## orthorhombic Fe₂Zn (Cmcm)
r2SCAN results
magnetic moment: 1.63 μB per atom